Simulation summary

ZnSe, (001)-plane biaxial strain: +0.5%
functional: Stillinger-Weber (force field)
strain energy E_s: 0.327 meV atom⁻¹
mean biaxial stress (tension positive): 0.462 GPa